Computed values

bilayer of α-In2Se3-type In2S3 (fourfold side down) on α-In2Se3-type In2S3 (fourfold side up) midway between AcBbA BcCaB and AcBbA CaAbC stacking, registry given bottom first, anions in caps, applied Ez = D/ε0 with z pointing up, frozen ions / r²SCAN+rVV10 (remark: not checked against measurements) / energy relative to AcBbA BcCaB stacking at -2 V/nm: 19.88 meV per unit cell / energy relative to AcBbA BcCaB stacking at -1 V/nm: 20.06 meV per unit cell / energy relative to AcBbA BcCaB stacking at -0.4 V/nm: 20.15 meV per unit cell / energy relative to AcBbA BcCaB stacking at 0 V/nm: 20.21 meV per unit cell / energy relative to AcBbA BcCaB stacking at 0.4 V/nm: 20.26 meV per unit cell / energy relative to AcBbA BcCaB stacking at 1 V/nm: 20.34 meV per unit cell
bilayer of α-In2Se3 (fourfold side down) on α-In2Se3 (fourfold side up) midway between AcBbA BcCaB and AcBbA CaAbC stacking, registry given bottom first, anions in caps, applied Ez = D/ε0 with z pointing up, frozen ions / DFT (LDA) (remark: not checked against measurements) / energy relative to AcBbA BcCaB stacking at -2 V/nm: 21.61 meV per unit cell / energy relative to AcBbA BcCaB stacking at -1 V/nm: 21.58 meV per unit cell / energy relative to AcBbA BcCaB stacking at -0.4 V/nm: 21.54 meV per unit cell / energy relative to AcBbA BcCaB stacking at 0 V/nm: 21.50 meV per unit cell / energy relative to AcBbA BcCaB stacking at 0.4 V/nm: 21.45 meV per unit cell / energy relative to AcBbA BcCaB stacking at 1 V/nm: 21.37 meV per unit cell